We ran r²SCAN+rVV10 on the 2-cation-layer CeO$_2$(100) slab (fluorite, Fm-3m) in vacuum (adsorbate-free) (remark: not checked against measurements; it may have no barrier to the lower form; only metastable; the k-mesh can miss a band edge) and found that its electron affinity from the bulk band edge for the surface with the higher vacuum level is 4.47 eV and its bulk-based EA of the surface with the lower E$_{vac}$ is 4.43 eV.

We ran rev-vdW-DF2 on Ru(tmm)(CO)3 adsorbed on Ru(10-15) (tmm: trimethylenemethane) (remark: this method missed its lab check on binding energies) and found that its ΔG$_{ads}$ (harmonic approximation, 200 °C, 10 Pa) is -3.39 eV, its ΔG$_{ads}$ (harmonic approximation, 300 °C, 10 Pa) is -3.09 eV and its ΔG$_{ads}$ (harmonic approximation, 400 °C, 10 Pa) is -2.79 eV.

When bond scission in adsorbed NHNH to give 2 NH* on Rh(211) is calculated with harmonic transition-state theory on optB88-vdW//rev-vdW-DF2 (remark: the same calculation in rev-vdW-DF2 missed its lab check on barriers), the log10(k$_f$/s⁻¹) at 200 °C is 6.0, the log10(k$_f$/s⁻¹) at 300 °C is 7.3, the log10(k$_f$/s⁻¹) at 400 °C is 8.2, the lg(k$_{rev}$/s⁻¹) at 300 °C, site-normalised, unit coverages is -3.2 and the log10 of the probability of reaction per surface impingement from the gas at 300 °C is 0.0.

When the electron-impact fragmentation of ScF$_2$ gas into the cation ScF⁺ and the atomic anion F⁻ is calculated with CCSD(T)//ωB97X-D3(BJ) (remark: not checked against measurements), the thermochemical reaction threshold ΔE(0 K) is 9.87 eV.

When a surface Si atom (bonded to 4 Ni and Si, and to B of the adsorbate; 0.1 Å above the adsorbate-free surface's top heavy atom) beside reacted B2H6 (split into B2H5 (on Ni and Si) and H (on Si)) on clean NiSi(010) slab (Miller indices referred to the Pnma cell with b shortest) (coverage = 0.89/nm2) is calculated with r²SCAN on r²SCAN+rVV10 geometries (remark: the thin slab distorts; the surface is metastable, as it has a lower form; other products may be lower), the ground-state Bader charge of Si is 0.71 e and the Q$_{Bader}$ of Si (final state, incl. core-hole charge) is -0.48 e.

When a single Zn adatom on bare GaN(10-10) is calculated with transition-state theory on rev-vdW-DF2 with r²SCAN+rVV10's prefactor (remark: the same calculation in r2SCAN+rVV10 missed its lab check on barriers), the k$_{hop}$ per path along the easiest direction (T = 25 °C) is 130000 s⁻¹, the k$_{hop}$ per path along the easiest direction (T = 100 °C) is 5.2e+06 s⁻¹, the k$_{hop}$ per path along the easiest direction (T = 250 °C) is 3.6e+08 s⁻¹ and the k$_{hop}$ per path along the easiest direction (T = 400 °C) is 3.8e+09 s⁻¹.

We ran DFT (r2SCAN) on a substitutional Ta impurity at the Sn site in rutile SnO$_2$ [#136] and found that its net atomic charge of Ta from Bader analysis, defect charge state +1 is 3.10 e.

We ran r²SCAN+rVV10//rev-vdW-DF2 on CH$_2$OH* → CHOH* + H* on Mo(111) (remark: not checked against measurements) and found that its ΔE of reaction with adsorbates at infinite separation is -0.01 eV.

We ran a collision-limit estimate on PBE0-D3(BJ) on the gas-phase reaction SiMe2(OH)2 → SiMe2(OH) + OH (remark: not checked against measurements) and found that its upper bound on log10(k∞/s⁻¹) at 200 °C is -40.4, its upper bound on log10(k∞/s⁻¹) at 300 °C is -30.1 and its upper bound on log10(k∞/s⁻¹) at 400 °C is -22.9.

When an O atom (bonded to 2 In and 1 Zn at 1.93 to 2.20 Å) in amorphous In-Ga-Zn oxide (In:Ga:Zn = 1:2:1) (defect-free, quenched sample 1) is calculated with HSE06 on r²SCAN geometries (remark: such values missed their lab check; a learned potential made the glass), the C_Q (e²qQ/h) of ¹⁷O is 5.84 MHz.

We ran DFT (r2SCAN) on an In atom (with a share of the trapped electrons; neighbours O at 2.07, 2.11, 2.14 and 2.50 Å; nearest metal Ga at 2.78 Å; 1.57 Å from the defect) at an O vacancy (charge 0; the missing O was bonded to 2 In and 1 Ga; nearest metals In at 1.6 Å, Ga at 1.9 Å, In at 2.0 Å, Ga at 3.2 Å and Ga at 3.2 Å) in a-In–Ga–Zn–O with cation ratio In:Ga:Zn = 1:3:2 (remark: such values missed their lab check, which had only other elements; a learned potential made the glass) and found that its indium-115 quadrupolar coupling C_Q is -167 MHz and its EFG asymmetry parameter η is 0.53.

We ran r²SCAN + T-matrix and Boltzmann transport on Zn on Si's site in diamond cubic Si [Fd-3m] (charge -2, no free-carrier scattering, 1e20 defects/cm³) (remark: this method missed its lab check on dopants that give free carriers) and found that its mean inverse phonon lifetime at 1 THz from defect-induced force-constant changes alone is 0.039 ns⁻¹, its mean inverse phonon lifetime at 1.5 THz from defect-induced force-constant changes alone is 0.20 ns⁻¹, its mean inverse phonon lifetime at 2 THz from defect-induced force-constant changes alone is 0.70 ns⁻¹, its mean inverse phonon lifetime at 3 THz from defect-induced force-constant changes alone is 8.3 ns⁻¹, its mean inverse phonon lifetime at 4 THz from defect-induced force-constant changes alone is 87 ns⁻¹ and its mean inverse phonon lifetime at 6 THz from defect-induced force-constant changes alone is 59 ns⁻¹.

We ran r²SCAN+rVV10 on the reaction N(surface) + 3 HBr(g) → 3 Br(surface) + NH3(g) on AlN(10$\bar{1}$0), bare before modification, with each of 4.3 N per nm² replaced by 3 Br (lateral cell area of 0.93 nm²) (remark: not checked against measurements; a rebuilt layer, which a real surface needn't reach) and found that its avg. reaction energy, zero to current coverage is -3.28 eV and its mean energy of reaction for raising the coverage from 3.2 per nm² to this value is -1.31 eV.

When gaseous PHBr2 (name: dibromophosphine) is calculated with B2GP-PLYP-D3(BJ)//ωB97X-D3(BJ), the vertical ionization potential is 9.75 eV.

We ran r²SCAN+rVV10//rev-vdW-DF2 on Si$_2$H$_6$ on a ScSi(010) surface terminated by both Sc and Si atoms (indexed with c < a < b) (remark: the same calculation in rev-vdW-DF2 missed its lab check) and found that its chemisorption or physisorption energy (negative if bound) is -1.93 eV and its formation energy referenced to gas-phase SiH$_4$ and H$_2$ is -1.80 eV.

When an In atom (bonded to 5 O at 2.04 to 2.16 Å) (the lower in coupling of 2 such) in amorphous In-Ga oxide (In:Ga = 1:1) (defect-free, quenched sample 4) is calculated with r²SCAN with semicore states (remark: such values missed their lab check, which had only other elements; a learned potential made the glass; the sign means little, as η is near 1), the indium-115 quadrupolar coupling C_Q is -192 MHz.

We ran DFT (r2SCAN) on an O atom (bonded to 1 In and 3 Zn; 2.96 Å from the defect) at interstitial H (charge -1; as a hydroxyl; nearest metals Ga at 2.5 Å, In at 2.5 Å, In at 2.6 Å, In at 2.7 Å and Zn at 2.8 Å) in amorphous In-Ga-Zn oxide (In:Ga:Zn = 1:1:4) (remark: not checked against measurements; a learned potential made the glass; it may ionize in a larger cell; metals trap two of the electrons, and in HSE06 such forms are almost never as stable as charge +1; includes a lasting rearrangement of the glass; without the cell's charged background, about 0.2 eV higher per unit of positive charge; with the core hole its sign may differ) and found that its initial-state O 1s binding energy relative to the average for oxygen in the defect-free film is 0.22 eV and its initial-state O 1s core-level shift (CLS) from the same atom's binding energy in the pristine structure is -0.02 eV.

We ran ωB97M-V//ωB97X-D3(BJ) on gaseous HfMe2 (name: dimethylhafnium) (remark: the spin-orbit correction may lower a closed shell slightly too much) and found that its ΔE(singlet → triplet) excluding zero-point energy is 0.55 eV.

When an isolated pair of neutral Rb and Re atoms (lowest electronic state found, relative to the separate atoms) is calculated with scalar-relativistic ωB97M-V (remark: not checked against measurements), the two-body interaction energy at 0.35 Å separation is 9419.3 eV, the two-body interaction energy at 0.4 Å separation is 6467.1 eV, the two-body interaction energy at 0.45 Å separation is 4561.4 eV, the two-body interaction energy at 0.5 Å separation is 3247.5 eV, the two-body interaction energy at 0.6 Å separation is 1704.2 eV and the two-body interaction energy at 0.7 Å separation is 969.1 eV.

When tetragonal (P42/nmc) Hf0.5Zr0.5O2 with Ge on 18.8% of the cation sites (stress-free, one quasi-random Hf13Zr13Ge6O64 cell) is calculated with HSE06 on r²SCAN+rVV10 geometries (remark: the same calculation in r2SCAN+rVV10 missed its lab check; the polar phase is strongly distorted; the tetragonal cell is distorted, and is tetragonal only on average), the energy relative to the polar o-phase (Pca2_1) is -35.4 meV per formula unit.

When the reaction OH* + nPrCOOH → C4H7O2* + H2O (nPrCOOH = butanoic acid) on a-Al$_2$O$_3$ with a surface OH coverage of 7.2 per nm² (lateral cell area: 1.11 nm²) is calculated with ωB97M-V//r²SCAN+rVV10 (remark: not checked against measurements; one patch of a glass that a learned potential made; the slab has a lower form), the ΔE, separated reactants → adsorbed products is -1.07 eV and the E(separated products) − E(separated reactants), with the surface annealed is -1.03 eV.

We ran PBE0-D3(BJ) on the gas-phase reaction Pt(MeCp)Me3 + H2O → PtMe3(OH) + MeCpH (remark: not checked against measurements; the saddle lies below the separated products; the barrier from the reactants' complex may be much higher) and found that its single-step enthalpy barrier at 298 K from separated reactants is 85.8 kJ/mol and its entropic term ΔS‡ of the one-step barrier at 298 K and 1 bar, measured from separated reactants is -161 J/(mol K).

When an O-site vacancy neighboring a substitutional Si impurity at the Hf site in m-HfO$_2$ (charge +1, spin 1/2, on the O site with 3 Hf at a mean 2.08 Å, about C1 symmetry, nucleus: Hf with 6 O at 2.02 to 2.24 Å, with the most spin) is calculated with PBEsol on HSE06 geometries (remark: this charge is never the stable one), the Voronoi spin population of the atom is 0.302 electrons.

When gaseous CoO(OH)2 (name: dihydroxooxocobalt) is calculated with PBE0-D3(BJ)//ωB97X-D3(BJ) (remark: not checked against measurements; the double hybrid and the other functionals disagree), the vertical ionization potential is 10.44 eV.